CrO2Cl2 (P21) by r²SCAN+rVV10 → lattice energy 53.6 kJ/mol
MnAlCl₅ (C2/c) by r²SCAN+U → net magnetic moment μ 0.00 μB per atom
NaCuPdO4 (P2/m) by DFT-r2SCAN → net magnetic moment μ 0.00 μB per atom
Ra₂MnSiO₆ (P2₁) by r²SCAN+U → E_f -2.85 eV/atom